Simulation summary

Cu$_2$GaBS$_4$ (I-4)
functional: r2SCAN meta-GGA
11 component of the elastic stiffness tensor in Voigt notation: 145 GPa
12 component of the elastic stiffness tensor in Voigt notation: 75.5 GPa
13 component of the elastic stiffness tensor in Voigt notation: 81.6 GPa
33 component of the elastic stiffness tensor in Voigt notation: 148 GPa
44 component of the elastic stiffness tensor in Voigt notation: 65.7 GPa
66 component of the elastic stiffness tensor in Voigt notation: 66.9 GPa

SrFe2(SO3)4 (P2/m), at 600 K
functional: r²SCAN+U
frequency below which phonons contribute 50% of κ$_L$ in 100 nm grains: 61 1/cm
frequency below which phonons contribute 90% of κ$_L$ in 100 nm grains: 245 1/cm